Simulation summary

formula & symmetry & functional & interband imaginary permittivity ε″ at 0.5 eV & interband imaginary permittivity ε″ at 0.75 eV & interband imaginary permittivity ε″ at 1 eV & interband imaginary permittivity ε″ at 1.25 eV & interband imaginary permittivity ε″ at 1.5 eV & interband imaginary permittivity ε″ at 2 eV \\
\hline
NiPd2Ge4 & R-3m & r²SCAN & 46 & 53 & 41 & 25 & 22 & 19 \\
Y3Mg3Ni2 & C2/m & r²SCAN & 77 & 45 & 28 & 21 & 18 & 16 \\